HSE06 hybrid DFT gives a regular O atom near the interface of amorphous Al2O3 on bixbyite In2O3(001) (1.9 Å into the amorphous Al2O3 from interface 1, total charge +1, reaction: O-H → H on another O, sought towards the channel's middle) (remark: one path at one site in one model; the products have a lower arrangement; not checked against measurements) a reverse barrier of 0.47 eV.

r2SCAN with semicore states predicts that an In atom (bonded to 6 O at 2.07 to 2.54 Å) in amorphous 5:1:3 indium-gallium-zinc oxide (defect-free, melt-quenched sample 4) (remark: such values missed their lab check, which had only other elements; a learned potential made the glass; the sign means little, as η is near 1) has a quadrupole coupling C_Q of ¹¹⁵In of -224 MHz.